DFT results

Hf<sub>18</sub>Si<sub>19</sub> [Pmma]
functional: r2SCAN meta-GGA
volumetric mass density: 9.90 g/cc
energy above the convex hull of competing phases: 32 meV per atom
cohesive energy (E<sub>coh</sub>): 6.29 eV/atom
D(E<sub>F</sub>): 0.28 per eV per atom

Pb7GdTh8SeCl47 [P1]
functional: r2SCAN+rVV10
volumetric mass density: 4.82 g/cc
energy above the convex hull of competing phases: 66 meV per atom
cohesive energy (E<sub>coh</sub>): 4.36 eV/atom

W<sub>2</sub>ScN<sub>4</sub> [P-3m1]
functional: r2SCAN meta-GGA
volumetric mass density: 9.82 g/cc
cohesive energy (E<sub>coh</sub>): 6.34 eV/atom
D(E<sub>F</sub>): 0.212 per eV per atom

Cu3PSe3S [Cm]
functional: r2SCAN meta-GGA
volumetric mass density: 5.20 g/cc
energy above the convex hull of competing phases: 11 meV per atom
cohesive energy (E<sub>coh</sub>): 3.44 eV/atom

Nb<sub>15</sub>CuBa<sub>10</sub>K<sub>4</sub>O<sub>50</sub> [P2/m]
functional: r2SCAN meta-GGA
volumetric mass density: 5.26 g/cc
energy above the convex hull of competing phases: 27 meV per atom
cohesive energy (E<sub>coh</sub>): 6.33 eV/atom

ordered In<sub>3</sub>AsSe<sub>2.5</sub>S<sub>0.5</sub> [Cm]
functional: r2SCAN+rVV10
volumetric mass density: 5.34 g/cc
energy above the convex hull of competing phases: 9 meV per atom
cohesive energy (E<sub>coh</sub>): 3.34 eV/atom

La<sub>3</sub>NaGeTe<sub>3</sub> [I4<sub>1</sub>32]
functional: r2SCAN+rVV10
volumetric mass density: 5.61 g/cc
energy above the convex hull of competing phases: 7 meV per atom
cohesive energy (E<sub>coh</sub>): 4.75 eV/atom

Al<sub>2</sub>HgO<sub>4</sub> [Fd-3m]
functional: r2SCAN+rVV10
volumetric mass density: 7.04 g/cc
energy above the convex hull of competing phases: 102 meV per atom
cohesive energy (E<sub>coh</sub>): 5.24 eV/atom

Nd<sub>3</sub>WO<sub>9</sub>B [P6<sub>3</sub>]
functional: r2SCAN meta-GGA
volumetric mass density: 7.05 g/cc
energy above the convex hull of competing phases: -24 meV per atom

MgSi2B12 [Pbam]
functional: r2SCAN meta-GGA
volumetric mass density: 2.47 g/cc
energy above the convex hull of competing phases: 25 meV per atom
cohesive energy (E<sub>coh</sub>): 5.80 eV/atom

InZr<sub>8</sub> [I4/mmm]
functional: r2SCAN meta-GGA
volumetric mass density: 6.77 g/cc
energy above the convex hull of competing phases: 37 meV per atom
cohesive energy (E<sub>coh</sub>): 5.42 eV/atom
D(E<sub>F</sub>): 0.96 per eV per atom

TeS2 [P-3m1]
functional: optB86b-vdW
volumetric mass density: 4.36 g/cc
energy above the convex hull of competing phases: 26 meV per atom